{"formula": "Cd2Hg2ZnS5", "sg": "I-4m2", "case": "(100) surface plane, 8.1 Å thin film", "xc": "hybrid DFT (HSE06)", "computed minimum direct band gap [eV]": 2.086}
{"formula": "CaCO3 (calcium carbonate)", "sg": "P-1", "case": "(001) surface plane, 6.2 Å thin film", "xc": "HISS", "computed minimum direct band gap [eV]": 7.070}
{"formula": "SrOsO3", "sg": "C2/m", "case": "(001) surface, 16.4 Å film", "xc": "DFT (r2SCAN)", "remark": "doubtful: the gap is so narrow that the bands may be crossed or inverted", "computed minimum direct band gap [eV]": 0.160}
{"formula": "Sr3SSe2", "sg": "Immm", "case": "(010) surface plane, 6.1 Å thin film", "xc": "BLYP", "computed minimum direct band gap [eV]": 2.608}